Simulation summary

r²SCAN run on Ba8SnO6 (I4/mmm) finished: energy of formation = -2.3 eV/atom
r²SCAN run on Zn2Rh2NiFe (P-3m1) finished: net moment = 0.7 μB/atom
HSE06+D3 run on GeSi17C18 (Pm) finished: computed band gap with spin-orbit coupling = 3.10 eV, energy above competing phases = 22 meV/atom
r2SCAN+rVV10 run on MgLi6Na6O7 (R-3) finished: computed band gap = 2.2 eV
HSE06+D3 run on Sn6Ga2CdHg2I14Br2Cl8 (P-1) finished: volume = 34 Å³/atom
r²SCAN run on Ge6B7As6N7 (P-6) finished: volume = 18 Å³/atom
r2SCAN (on a learned potential's structures, which DFT didn't relax again where its forces were small, with any size correction from that potential's own relaxations) run on InTl3O6 (Ia-3), ion: O, by: vacancy, directions: 3 finished: migration barrier for O by vacancies in all three directions = 0.68 eV
r²SCAN run on MoC (P4_2mc), (112) face finished: surface energy = 3.5 J/m2
r2SCAN+rVV10 run on KTaMoSe4 (Pmm2) finished: volume = 24 Å³/atom
HSE06 run on Na6B2O7 (P-1) finished: computed least direct gap = 4.93 eV, density = 2.46 g/cm³, energy above competing phases = 44 meV/atom
r²SCAN run on K2Nb5O9 (P4/mmm) finished: volume = 13 Å³/atom
r²SCAN run on AuPt23Mn7Th (Amm2) finished: bulk modulus = 213 GPa